DFT results

## CN2TiW2 (P-6m2)
r2SCAN results
electron-phonon resistivity at 300 K: 26.3 μΩ-cm